Simulation summary

InGaZnO4 (amorphous), Ga atom (neighbours O at 1.90, 1.94, 2.02 and 2.15 Å; H at 1.56 Å; nearest metal Ga at 2.95 Å; 1.56 Å from the defect) at an O vacancy holding one H (charge -1; as H on metal; the missing O was bonded to 2 Ga and 1 Zn; nearest metals Ga at 1.9 Å, Zn at 2.5 Å, Ga at 2.9 Å, Ga at 3.1 Å and In at 3.6 Å)
functional: r²SCAN
remark: not checked against measurements; a learned potential made the glass; metals trap two of the electrons, and in HSE06 such forms are almost never as stable as charge +1; includes a lasting rearrangement of the glass; without the cell's charged background, about 0.2 eV higher per unit of positive charge; with the core hole its sign may differ
initial-state ΔBE(Ga 1s) vs. the Ga mean in the defect-free film: -0.07 eV
Ga 1s binding energy shift without final-state effects, relative to the same atom in the absence of the defect: 0.04 eV